Calculated properties

trirutile Li$_{2}$TiF$_{6}$, biaxially strained by -3% in the (001) plane
functional: DFT-PBEsol
remark: without LO-TO splitting
highest zone-center phonon frequency: 704 cm-1

SnSi$_{3}$ in P3m1, uniaxially strained by +0.8% along [11$\bar{2}$0]
functional: DFT (LDA)
remark: without LO-TO splitting
highest zone-center phonon frequency: 461 cm-1

In2SeS in R3m, +1.5% biaxial strain in the (0001) plane, other dimensions held
functional: PBE+D3(BJ)
remark: without LO-TO splitting
highest zone-center phonon frequency: 251 cm-1

GeSnO$_{4}$ in Cmmm, at the lattice parameters of GeTiO$_{4}$
functional: DFT-PBE
remark: without LO-TO splitting
highest zone-center phonon frequency: 845 cm-1

calcite-type CrBO$_{3}$
functional: DFT-PBEsol
remark: without LO-TO splitting
highest zone-center phonon frequency: 1239 cm-1

InGaAl2P4 in R3m, -3% biaxial strain in the (0001) plane
functional: GFN1-xTB (tight binding)
remark: without LO-TO splitting
highest zone-center phonon frequency: 419 cm-1

LuInGa$_{2}$O$_{6}$ in P$\bar{3}$m1
functional: DFT-PBEsol
remark: without LO-TO splitting
highest zone-center phonon frequency: 681 cm-1

LuGaO$_{3}$ in P6$_{3}$/mmc, biaxially strained by -0.5% in the (0001) plane
functional: DFT-PBEsol
remark: without LO-TO splitting
highest zone-center phonon frequency: 698 cm-1

Ga2CS in P3m1, +3.6% biaxial strain in the (10-10) plane, other dimensions held
functional: PET-MAD-S 1.6 (machine-learned potential)
remark: without LO-TO splitting
highest zone-center phonon frequency: 609 cm-1

ZrHf2NbSi4 in Pmmm
functional: MACE-MPA-0 (machine-learned potential)
remark: without LO-TO splitting
highest zone-center phonon frequency: 371 cm-1

CdHgSeTe in P3m1
functional: MACE-MPA-0 (machine-learned potential)
remark: without LO-TO splitting
highest zone-center phonon frequency: 151 cm-1

CoNbSi$_{2}$ in Pmmm
functional: PET-OMat-S (machine-learned potential)
remark: without LO-TO splitting
highest zone-center phonon frequency: 390 cm-1

FeSi-type RuSi in P2$_{1}$3, biaxially strained by +0.75% in the (001) plane
functional: CHGNet 0.3.0 (machine-learned potential)
remark: without LO-TO splitting
highest zone-center phonon frequency: 197 cm-1

HgMg3S2Se2 in P3m1
functional: DFT (r2SCAN)
remark: without LO-TO splitting
highest zone-center phonon frequency: 366 cm-1

Al$_{4}$P$_{2}$AsSb in P$\bar{4}$2m
functional: DFT-PBE
remark: without LO-TO splitting
highest zone-center phonon frequency: 390 cm-1

hcp Pd in P63/mmc
functional: DFT (r2SCAN)
remark: without LO-TO splitting
highest zone-center phonon frequency: 213 cm-1